Formula; Symmetry; Case; Functional; Result
VNi2Al3; P4/mmm; -; OFR2; E_f -0.52 eV per atom
sodium silver bromide NaAg4Br5; I4/mmm; keeping the NaAg4Cl5 lattice; DSH+SOC; calculated band gap 3.17 eV